compound & system & theory & remark & site-projected s spin magnetisation (PAW sphere) [electrons] & atomic p spin population (PAW sphere) [electrons] & on-site d spin population (PAW sphere) [electrons] \\
\hline
amorphous InGaZnO4 of low density (4.75 g/cm³) & In atom (neighbours O at 2.05, 2.06, 2.12, 2.19 and 2.32 Å; nearest metal Ga at 3.19 Å; 4.32 Å from the defect) at an O vacancy (charge +1; the missing O was bonded to 1 In and 2 Ga; nearest metals In at 1.8 Å, Ga at 1.8 Å, Ga at 2.8 Å, Ga at 3.2 Å and Zn at 3.6 Å) & r²SCAN & a learned potential made the glass; this form is never the stable one in HSE06 & 0.004 & 0.002 & 0.001 \\